Simulation summary

* amorphous InGaZnO4 quenched at 270 K/ps, Zn atom (neighbours O at 1.95, 1.96 and 2.07 Å; nearest metal Ga at 2.96 Å; 2.04 Å from the defect) with the most spin in its sphere at an O vacancy (charge +1; the missing O was bonded to 1 In and 2 Zn; nearest metals Zn at 1.9 Å, Zn at 2.0 Å, In at 2.7 Å, Ga at 3.6 Å and Zn at 3.6 Å): LAK on r2SCAN geometries (remark: not checked against measurements; a learned potential made the glass; the isotropic part lacks core polarization; this form is never the stable one in HSE06) contact hyperfine coupling to the Zn-67 nucleus 279 MHz, zinc-67 principal hyperfine parameter A of smallest magnitude 269 MHz, principal ⁶⁷Zn hyperfine coupling constant of intermediate magnitude 272 MHz, largest-magnitude ⁶⁷Zn A-tensor principal component 297 MHz